Calculated properties

1. product complex of the gas-phase reaction CoCp(CO)2 + SiH(NH2)3 → CoH(CO)2 + Si(NH2)3(cyclo[CHCHCHCHCH]), singlet; second reactant: a molecular model of a hydride on nitride; surface modeled: silicon nitride: ωB97X-D3(BJ) (ωB97X-V for some structures) ΔS(298 K, 1 bar) relative to separated reactants -205.7 J/(mol K)
2. elementary reaction Ta(NH)I₂* + H* → Ta(NH)I* + HI* on ε-TaN(10-11) with N termination: RPBE//rev-vdW-DF2 (remark: this method puts whole depositions too far uphill) reaction energy at infinite separation of the adsorbed species 2.20 eV
3. dimerized Si(100) (2×1) with a monolayer of H, one on each dimer atom, C atom (in C6H15O3Si; bonded to 2 H, O and C; one of 3 alike) of the adsorbed product of the step Si-H* + Si(OEt)4 → Si-Si(OEt)3* + EtOH, surface concentration Γ = 0.85 nm⁻²: r2SCAN ΔSCF on r2SCAN+rVV10 geometries (remark: not checked against measurements; the product may have lower forms) core-level C 1s binding-energy shift (relative to C bonded to 2 H, O and C in gaseous Si(OEt)4) -0.94 eV, initial-state part of the C 1s shift (relative to C bonded to 2 H, O and C in gaseous Si(OEt)4) 0.50 eV, final-state (screening) part of the C 1s shift (relative to C bonded to 2 H, O and C in gaseous Si(OEt)4) -1.44 eV
4. SiO2 on the polar faces of 4H-SiC, C atom (bonded to 1 H at 1.11 Å and 3 Si at 1.90 to 1.91 Å; bonded to the added H; 3.6 Å into the 4H-SiC from the interface at the Si face (0001) of 4H-SiC) at interstitial H (charge +1; 4.5 Å into the 4H-SiC from the interface at the Si face (0001) of 4H-SiC) in a stack: PBEsol ΔSCF on HSE06 geometries (remark: atoms' shifts narrowly missed their lab check; one small model of the interface) C 1s core-level shift relative to the mean binding energy inside defect-free 4H-SiC 1.14 eV, initial-state C 1s CLS vs. the mean line of the defect-free 4H-SiC interior 1.21 eV, total minus initial-state C 1s core-level shift, both referenced to the mean line inside defect-free 4H-SiC -0.07 eV
5. Ru(0001) under a methylated silica monolayer that faces it with 2 methyl groups and 2 hydroxyl groups per Si8O12 cell, simplified model of a low-permittivity dielectric: r2SCAN+rVV10 (remark: not checked against measurements; an idealized interface) work of adhesion, W_ad 0.321 J m⁻²
6. zinc-blende SiC, point defect Gd_C, +3 charge state, Gd displaced from the lattice site on relaxation, without phonon–carrier scattering: r2SCAN + T-matrix and Boltzmann transport (remark: this method missed its lab check on dopants that give free carriers; the defect's scattering is probably a little low; may not be converged in the phonon mesh) phonon thermal conductivity at 300 K and a defect density of 1 × 10¹⁷ cm⁻³ 500 W m⁻¹ K⁻¹, κ_lat(300 K) at a defect concentration of 1×10¹⁸ cm⁻³ 467 W m⁻¹ K⁻¹, lattice thermal conductivity κ_l (300 K, 1e19 defects/cm³) 326 W m⁻¹ K⁻¹, κ_ph (T = 300 K, N_def = 1 × 10²⁰ cm⁻³) 123 W m⁻¹ K⁻¹
7. Co(0001) (clean surface), reaction MoO2Br2 → MoO2Br* + Br*, 0.84 nm² supercell, gas pressure 10 Pa: transition-state theory on r2SCAN+rVV10 (remark: this method missed its lab check on sticking probabilities; the adsorbed molecule has a nearly broken bond; the product can fall back, so it assumes a further step that takes 1 s) log10(net TOF / s⁻¹) at 150 °C, without competing reactions 2.8, log10(net TOF / s⁻¹) at 250 °C, without competing reactions 2.2, log10(net TOF / s⁻¹) at 350 °C, without competing reactions 1.8, log10(net TOF / s⁻¹) at 450 °C, without competing reactions 1.5
8. F-43m InAs containing 5.6×10²⁰ cm⁻³ of Cd_In defects (3.12% of In sites), periodically arranged neutral impurities, cell dimensions from r2SCAN+rVV10 for the undoped crystal, no spin-orbit interaction: TASK on r2SCAN geometries (remark: not checked against measurements) valence band maximum relative to the Fermi level in the undoped crystal with the same hole density and a uniform neutralising background 0.187 eV
9. Ru(0001) precovered with one monolayer of H in threefold fcc hollows, MoCl5 adsorbed, slab cell with a surface area of 1.01 nm²: rev-vdW-DF2//r2SCAN+rVV10 (remark: not checked against measurements; crowded by its periodic images; the adsorbed molecule is an ion) adsorption energy of the intact molecule, negative when bound -0.63 eV
10. formation of [Ba(HO₂)(H₂O)₈]⁺ from [Ba(H₂O)₉]²⁺ and HO₂⁻ with release of H₂O in aqueous solution, ligand, in any protonation state: peroxide: ωB97M-V/SMD//B3LYP-D4 with 12 explicit outer waters (remark: this method missed its lab check; the method's mean absolute error on like measurements is 1.8 log units) decadic logarithm of the complexation constant at 25 °C 1.0, standard Gibbs free energy change for the reaction at 25 °C -5.6 kJ mol⁻¹
11. hexagonal La₂O₃ [P-3m1, no. 164], (Hᵢ + Oᵢ) complex, spin-1/2 center with charge 0, near-Cs symmetry: r2SCAN on HSE06 geometries (remark: this charge is never the stable one) total hydrogen spin population 0.01 electrons, total lanthanum spin population 0.02 electrons, total oxygen spin population 0.96 electrons
12. an O vacancy with added 2 H near the interface of amorphous HfO2 on amorphous InGa3Zn2O8, 1.4 Å into the amorphous InGa3Zn2O8 from interface 1: DFT-r2SCAN (remark: one site in one model; one charge is only metastable; the passivant doesn't stay bonded at the defect; includes a wider rearrangement of the stack; the same calculation in HSE06 missed its lab check) defect level (+4/+3) above E_V of a-InGa₃Zn₂O₈ 4.54 eV, defect level (+2/+1) above E_V of a-InGa₃Zn₂O₈ 4.72 eV, defect level (+2/0) above E_V of a-InGa₃Zn₂O₈ 3.18 eV
13. hydroxylated α-Al2O3(0001), with 15.3 bridging OH per nm², band of the bend of OH bonded to two Al (mixed with the bend of OH bonded to two Al and Hf; the higher in wavenumber of 2 such; 5 modes per cell) at the reacting site after the step O-H* + HfI4 → O-HfI3* + HI, 1.4 nm² cell: DFT-PBEsol (remark: not checked against measurements; the product may have lower forms; rough, from few k-points) in-plane IR intensity per cell (x + y) 1000 km/mol
14. the reaction Al(acac)(CH3)2* → Al(CH3)2* + acac* on Al/Sc-terminated Al3Sc(111), acac: acetylacetonate: rev-vdW-DF2 (remark: this method puts whole depositions too far uphill) reaction energy at infinite separation of the adsorbed species 0.03 eV
15. ordered In₀.₁₂₅Al₀.₈₇₅N [Cm, no. 8], point defect Y_In, alloy with ordered site occupancies: r2SCAN with HSE06 band edges + a polaron self-interaction correction (remark: less sure for a partly filled d or f shell; the host's gap may be too narrow) (+/0) level relative to the valence band maximum 0.59 eV, donor ionization energy (+/0) 3.94 eV
16. Pca2₁ Hf₀.₅Zr₀.₅O₂ with 12.5% Te on the cation sites, cell and ions relaxed to zero stress, single Hf₁₄Zr₁₄Te₄O₆₄ SQS cell: DFT-HSE06 (remark: not checked against measurements) bulk modulus (Voigt–Reuss–Hill average) 192 GPa, arithmetic mean of the Voigt and Reuss shear moduli 99 GPa